formula	case	functional	remark	¹¹⁵In quadrupolar coupling constant C_Q [MHz]
InGaZnO4 in a low-density amorphous state at 5.53 g/cm³	In atom (bonded to 5 O; 2.80 Å from the defect) at interstitial H (charge -1; as a hydroxyl; nearest metals Zn at 2.6 Å, In at 2.8 Å, Ga at 2.9 Å, Ga at 2.9 Å and In at 3.1 Å)	LAK on r2SCAN geometries	such values missed their lab check, which had only other elements; a learned potential made the glass; it may ionize in a larger cell; metals trap two of the electrons, and in HSE06 such forms are almost never as stable as charge +1	217